Relaxed structures from a DFT study of these cases:
- bulk polar (Pca21) Hf0.5Zr0.5O2; ordered alloy, stress-free
- bulk rutile RuO2; stress-free
- a shorted capacitor of polar (Pca21) Hf0.5Zr0.5O2 (001) between O-ended RuO2(100) electrodes; 8 cation planes thick, ordered alloy, rutile RuO2 strained to fit the film, abrupt single-domain model

They can include metastable forms, forms that only their symmetry keeps from distorting, and reference structures, such as a clean host or a free molecule. Many lattices were held, and may come from another functional. Learned potentials proposed many of the starting structures, and made any amorphous part.

A periodic stack of film and electrode (24 Hf, 159 O, 30 Ru and 24 Zr atoms), relaxed in r2SCAN+rVV10 with its third lattice vector free:
237
Lattice="5.2453 0 0 0.0046 15.1053 0 -0.8269 -1.1224 32.2668" pbc="T T T"
Hf 0.047 9.928 0.007
Zr 2.565 12.619 0.038
O 3.38 1.005 0.728
O 0.708 1.576 0.673
O 3.557 10.998 0.672
O 0.735 6.609 0.792
O 3.335 5.973 0.907
O 0.949 11.544 0.881
O 3.982 3.595 1.068
O 4.071 8.577 1.07
O 1.361 14.06 1.078
O 1.32 4.039 1.162
O 4.038 13.628 1.203
O 1.434 8.933 1.262
Hf 0.088 2.627 2.427
Zr 2.75 -0.027 2.482
Hf 0.122 7.642 2.541
Zr 2.791 10.038 2.468
Hf 0.193 12.679 2.508
Zr 2.71 4.948 2.561
O 1.861 1.652 3.144
O 4.514 0.93 3.187
O 4.557 11.01 3.221
O 1.952 11.711 3.235
O 4.492 5.972 3.272
O 1.846 6.65 3.259
O 3.801 3.567 3.705
O 1.128 3.962 3.727
O 3.803 8.65 3.702
O 3.836 13.674 3.728
O 1.196 14.069 3.709
O 1.173 9.031 3.762
Hf 5.037 -0.082 5.009
Zr 2.396 2.596 5.023
Hf 5.035 4.959 5.037
Zr 2.412 7.652 5.045
Hf 5.056 9.999 5.04
Zr 2.456 12.693 5.05
O 3.264 0.871 5.655
O 0.637 1.624 5.692
O 3.269 5.924 5.704
O 0.65 6.662 5.745
O 3.3 10.971 5.725
O 0.667 11.696 5.721
O 3.98 3.571 6.257
O 1.345 3.99 6.258
O 3.998 8.617 6.28
O 1.352 9.033 6.302
O 4.007 13.653 6.274
O 1.353 14.063 6.267
Hf 0.131 2.622 7.536
Zr 2.76 -0.066 7.555
Zr 2.753 4.966 7.559
Hf 0.144 7.662 7.565
Zr 2.772 10 7.577
Hf 0.142 12.69 7.552
O 1.918 1.675 8.149
O 4.548 0.888 8.182
O 4.544 5.944 8.209
O 1.904 6.703 8.228
O 1.911 11.724 8.213
O 4.542 10.98 8.265
O 3.837 3.578 8.789
O 1.191 4.002 8.774
O 3.842 8.617 8.842
O 1.198 9.037 8.847
O 3.842 13.641 8.796
O 1.193 14.062 8.808
Hf -0.22 -0.075 10.067
Zr 2.411 2.596 10.061
Hf -0.194 4.952 10.051
Zr 2.405 7.655 10.111
Hf -0.21 9.965 10.111
Zr 2.424 12.693 10.075
O 3.214 0.819 10.604
O 0.59 1.68 10.626
O 3.256 5.895 10.631
O 0.645 6.667 10.798
O 3.268 10.946 10.764
O 0.653 11.687 10.765
O 3.983 3.573 11.317
O 1.315 4.002 11.268
O 3.957 13.631 11.325
O 1.338 14.064 11.339
O 3.992 8.599 11.414
O 1.324 9.027 11.394
Zr 2.743 4.979 12.494
Zr 2.767 -0.021 12.599
Hf 0.156 2.613 12.559
Zr 2.756 9.991 12.621
Hf 0.13 12.719 12.554
Hf 0.178 7.637 12.7
O 2.033 1.829 12.912
O 4.647 0.78 12.953
O 4.544 5.872 13.133
O 2.039 6.77 13.203
O 4.538 10.99 13.301
O 1.88 11.739 13.314
O 1.263 4.08 13.757
O 3.819 3.618 13.861
O 1.256 9.123 13.939
O 3.898 13.595 13.856
O 1.148 14.092 13.854
O 3.859 8.629 13.968
Hf -0.291 0.066 15.029
O 2.98 0.588 14.991
O 0.384 1.991 15.023
Zr 2.374 2.574 15.006
Hf -0.195 4.879 14.971
Zr 2.373 12.86 15.039
Hf -0.276 10.043 15.104
O 0.503 6.84 15.19
Zr 2.36 7.662 15.204
O 3.354 11.156 15.789
O 3.644 6.142 16.004
O 0.827 11.594 16.096
O 1.334 4.176 16.25
O 1.064 9.028 16.436
O 3.81 13.567 16.448
O 1.2 14.117 16.43
O 3.975 3.701 16.51
O 3.739 8.847 16.51
O 4.575 0.849 17.039
O 2.016 1.813 17.027
Hf -0.167 7.417 17.162
O 1.718 6.754 17.346
Hf 0.245 2.601 17.43
Zr 2.31 10.356 17.358
Zr 2.794 -0.007 17.523
Zr 2.708 5.038 17.646
Hf 0.078 12.898 17.689
O 4.386 6.189 18.619
O 0.97 11.331 18.644
O 1.067 3.99 18.729
O 2.482 8.928 18.902
O 3.532 11.312 18.949
O 4.219 14.094 18.918
O 1.577 13.823 18.977
O -0.084 8.627 19.12
O 2.611 1.184 19.27
O 0.048 1.517 19.397
O 3.526 3.858 19.42
O 1.85 6.363 19.715
Ru 3.702 9.519 20.058
Ru 1.994 12.134 20.135
Ru 0.217 -0.331 20.227
Ru 0.108 6.961 20.181
Ru 3.682 2.139 20.269
Ru 1.88 4.577 20.347
O 3.8 7.819 21.035
O 2.115 10.412 21.042
O 0.419 12.94 21.005
O 2.097 2.873 21.225
O 0.244 5.275 21.168
O 4.008 0.387 21.252
O 4.673 10.415 21.479
O 3.016 12.95 21.534
O 1.133 7.82 21.64
O 1.313 0.339 21.652
O -0.524 2.805 21.76
O 2.908 5.304 21.82
Ru 1.026 9.605 22.428
Ru 4.578 12.144 22.426
Ru 2.873 -0.434 22.533
Ru 2.766 7.113 22.541
Ru 1.092 2.067 22.628
Ru 4.522 4.574 22.646
O 0.901 11.373 23.309
O 4.373 6.374 23.435
O 2.616 8.881 23.359
O 4.464 13.877 23.38
O 2.694 1.321 23.468
O 0.905 3.837 23.494
O 0.002 8.879 23.935
O 3.521 11.371 23.903
O 1.815 13.876 23.925
O 0.056 1.312 24.033
O 1.757 6.371 24.046
O 3.529 3.862 24.102
Ru 0.234 -0.472 24.84
Ru 3.635 9.609 24.814
Ru 1.914 12.103 24.78
Ru 3.719 2.086 24.916
Ru 1.925 4.608 24.941
Ru 0.148 7.122 24.884
O 3.901 0.298 25.697
O 3.767 7.844 25.732
O 2.027 10.352 25.695
O 0.328 12.836 25.67
O 2.105 2.834 25.789
O 0.308 5.354 25.788
O 2.942 12.904 26.191
O 1.275 0.308 26.273
O -0.614 10.343 26.276
O -0.499 2.791 26.393
O 2.944 5.304 26.419
O 1.157 7.844 26.351
Ru 2.898 -0.428 27.101
Ru 4.486 12.135 27.107
Ru 1.123 2.041 27.238
Ru 2.755 7.086 27.238
Ru 0.977 9.621 27.178
Ru -0.671 4.552 27.275
O 0.779 11.396 28
O 4.471 13.885 28.001
O 2.74 1.306 28.101
O 4.361 6.329 28.125
O 2.595 8.857 28.067
O 0.959 3.796 28.173
O 1.887 13.912 28.454
O 0.079 1.187 28.616
O -0.103 8.879 28.606
O 3.348 11.48 28.574
O 3.601 3.753 28.74
O 1.716 6.355 28.716
Ru 1.733 12.287 29.446
Ru 0.314 -0.63 29.493
Ru 0.088 7.156 29.539
Ru 3.53 9.758 29.486
Ru 3.83 1.957 29.581
Ru 2.012 4.588 29.587
O 1.908 10.553 30.308
O 4.038 0.115 30.394
O 3.667 7.987 30.446
O 1.463 0.186 30.641
O 0.476 5.395 30.559
O 0.128 12.854 30.562
O 2.381 2.86 30.676
O -0.657 10.361 30.779
O 3.103 5.397 30.907
O -0.241 2.588 30.952
O 2.711 12.884 31.037
O 0.88 8.001 31.063
Zr 1.503 1.549 32.192
Hf 4.136 3.993 32.194
Zr 1.613 6.386 32.237
Hf 4.13 13.933 32.201

A periodic stack of film and electrode (24 Hf, 159 O, 30 Ru and 24 Zr atoms), relaxed in r2SCAN+rVV10 with its third lattice vector free:
237
Lattice="5.2453 0 0 0.0046 15.1053 0 2.1009 4.1366 32.5102" pbc="T T T"
Zr 2.561 12.671 0.055
O 3.28 1.096 0.591
O 0.943 6.365 0.782
O 0.652 1.454 0.918
O 3.981 3.737 1.021
O 1.366 3.897 0.962
O 3.659 6.322 0.966
O 1.807 8.769 0.984
O 1.168 11.372 1.021
O 3.841 11.386 0.99
O 4.051 13.867 1.099
O 1.382 13.984 1.125
O 4.479 9.019 1.347
Zr 2.68 5.035 2.316
Zr 2.814 10.076 2.298
Hf 5.29 12.568 2.331
Hf 5.22 2.706 2.406
Hf 5.346 7.535 2.371
Zr 2.605 15.138 2.374
O 4.308 1.104 3.253
O 1.679 1.599 3.264
O 1.772 6.562 3.272
O 4.368 6.084 3.369
O 1.747 11.57 3.351
O 4.361 11.208 3.47
O 3.657 3.689 3.627
O 1.03 3.997 3.629
O 1.026 8.926 3.649
O 3.606 13.814 3.646
O 0.983 13.998 3.635
O 3.663 8.735 3.693
Zr 2.361 2.603 4.922
Zr 2.4 7.655 4.912
Hf 5.034 9.977 4.946
Zr 2.407 12.633 4.912
Hf 4.974 15.048 4.874
Hf 4.985 4.988 4.97
O 3.263 0.986 5.773
O 0.631 1.537 5.782
O 3.282 6.006 5.806
O 0.667 6.554 5.833
O 3.338 11.071 5.858
O 0.719 11.561 5.876
O 3.967 3.613 6.22
O 1.329 3.924 6.211
O 3.999 8.652 6.223
O 1.364 8.953 6.226
O 4.022 13.722 6.218
O 1.367 13.995 6.215
Zr 2.68 15.035 7.45
Hf 5.292 2.588 7.463
Zr 2.656 4.978 7.466
Hf 5.303 7.641 7.48
Zr 2.677 10.036 7.472
Hf 5.325 12.674 7.457
O 1.768 1.569 8.289
O 1.764 6.591 8.329
O 4.415 11.085 8.343
O 4.376 6.04 8.364
O 1.761 11.64 8.387
O 4.385 16.117 8.37
O 3.715 8.682 8.739
O 3.694 3.641 8.78
O 1.054 3.934 8.762
O 1.079 8.976 8.767
O 3.71 13.718 8.791
O 1.069 14.03 8.797
Zr 2.377 2.557 9.999
Hf 4.981 4.942 10.005
Zr 2.4 7.627 9.997
Hf 5.022 10.028 9.988
Zr 2.368 12.712 10.033
Hf 4.976 15.031 10.036
O 5.878 1.552 10.848
O 5.893 6.547 10.843
O 3.307 11.061 10.799
O 3.277 16.061 10.912
O 3.326 6.035 10.95
O 5.955 11.577 10.99
O 3.988 8.683 11.219
O 3.975 3.623 11.348
O 1.341 3.914 11.296
O 1.329 8.932 11.292
O 3.991 13.686 11.374
O 1.347 14.036 11.378
Zr 2.619 10.085 12.44
Zr 2.631 4.921 12.548
Hf 5.233 7.602 12.488
Hf 5.304 2.564 12.556
Hf 5.37 12.74 12.623
Zr 2.739 15.033 12.659
O 1.681 6.565 13.285
O 4.366 11.123 13.393
O 1.813 16.717 13.383
O 1.769 11.634 13.484
O 4.484 16.056 13.467
O 3.661 8.733 13.649
O 4.214 6.178 13.68
O 1.005 3.966 13.846
O 1.052 8.905 13.813
O 3.678 3.632 13.914
O 3.802 13.655 13.959
O 1.165 14.062 13.964
Zr 2.464 7.558 14.91
Hf 5.001 10.003 14.928
Zr 2.315 2.576 15.149
Hf 4.86 4.873 15.185
Zr 2.383 12.677 15.228
Hf 4.959 14.955 15.266
O 3.282 16.044 15.829
O 6.247 6.298 15.918
O 6.166 11.305 15.976
O 3.882 8.754 16.075
O 3.581 11.22 16.227
O 6.265 3.796 16.32
O 3.602 6.275 16.316
O 1.27 8.745 16.346
O 6.068 16.399 16.286
O 3.702 3.68 16.516
O 1.15 13.784 16.493
O 3.796 13.732 16.552
Hf 5.077 7.61 17.366
Zr 2.185 5.179 17.454
Hf 5.081 12.279 17.504
Zr 2.494 9.886 17.58
Zr 2.406 15.182 17.648
Hf 5.33 2.616 17.821
O 5.641 5.976 18.38
O 3.801 16.376 18.396
O 3.586 8.478 18.533
O 1.523 11.376 18.49
O 1.766 3.552 18.657
O 4.117 11.015 18.85
O 6.143 8.587 18.94
O 5.108 13.697 18.857
O 6.263 16.162 19.009
O 2.783 6.008 19.224
O 2.54 13.761 19.172
O 4.402 3.571 19.359
Ru 6.372 6.821 20.087
Ru 4.55 9.36 20.054
Ru 2.7 11.932 20.066
Ru 2.803 4.267 20.216
Ru 6.199 14.405 20.158
Ru 4.536 16.876 20.245
O 4.766 7.606 20.894
O 2.92 10.128 20.859
O 6.453 5.079 20.982
O 6.405 12.664 21.002
O 4.617 15.126 21.042
O 2.942 17.61 21.042
O 2.103 7.611 21.506
O 5.55 10.126 21.483
O 3.761 12.597 21.514
O 3.83 5.079 21.592
O 2.002 15.123 21.591
O 5.548 17.645 21.651
Ru 5.43 4.339 22.449
Ru 3.722 6.887 22.374
Ru 1.929 9.385 22.359
Ru 5.358 11.859 22.418
Ru 3.593 14.343 22.464
Ru 1.895 16.879 22.485
O 3.56 8.663 23.228
O 1.791 3.585 23.301
O 5.322 6.141 23.268
O 1.748 11.132 23.26
O 5.205 13.613 23.313
O 3.49 16.11 23.337
O 4.404 3.584 23.906
O 2.707 6.139 23.853
O 6.189 8.654 23.873
O 4.36 11.128 23.905
O 2.576 13.602 23.928
O 6.106 16.143 23.939
Ru 2.8 4.358 24.733
Ru 6.36 6.876 24.728
Ru 4.554 9.361 24.745
Ru 2.729 11.833 24.776
Ru 6.212 14.353 24.78
Ru 4.503 16.911 24.769
O 6.436 5.098 25.577
O 4.76 7.598 25.583
O 2.914 10.058 25.63
O 6.352 12.557 25.635
O 4.614 15.123 25.624
O 2.902 17.692 25.588
O 3.803 5.118 26.172
O 2.157 7.555 26.236
O 3.74 12.555 26.249
O 1.979 15.138 26.204
O 5.502 17.712 26.213
O 5.539 10.016 26.283
Ru 1.866 16.945 27.024
Ru 5.394 4.41 27.065
Ru 3.823 6.889 27.079
Ru 1.946 9.298 27.145
Ru 5.346 11.79 27.124
Ru 3.568 14.353 27.067
O 6.968 3.635 27.86
O 5.198 13.607 27.9
O 3.474 16.178 27.85
O 5.437 6.135 27.994
O 3.615 8.628 27.997
O 6.988 11.066 27.99
O 4.296 3.694 28.517
O 2.526 13.584 28.5
O 6.064 16.203 28.453
O 2.859 6.213 28.584
O 6.25 8.526 28.681
O 4.371 11.073 28.666
Ru 6.194 14.432 29.295
Ru 4.465 17.014 29.259
Ru 2.645 4.483 29.377
Ru 2.73 11.825 29.424
Ru 4.631 9.272 29.502
Ru 6.491 6.717 29.557
O 4.41 15.118 29.98
O 6.19 12.566 30.142
O 2.737 17.687 30.051
O 4.884 7.47 30.387
O 6.28 4.945 30.465
O 3.135 10.138 30.619
O 6.911 15.075 30.795
O 5.322 17.569 30.808
O 5.671 9.927 31.014
O 3.374 12.716 30.979
O 3.48 4.937 31.09
O 2.275 7.435 31.133
O 4.223 15.064 31.379
O 2.706 17.535 31.454
O 6.143 12.66 31.582
Zr 4.489 11.347 32.068
Zr 4.154 6.565 32.162
Hf 7.087 4.231 32.343
Hf 7.108 9.147 32.29
Hf 2.423 14.023 32.406
